Calculated properties

trigonal silicon carbide (space group P3m1) | GW (G0W0 from r2SCAN) | calculated direct band gap: 4.054 eV; vs experiment: SiC (3C, F-43m): smallest direct gap 6.0 eV (298 K)
trigonal Ga6Te2Se3S (space group P3m1) | B1WC | calculated direct band gap: 1.225 eV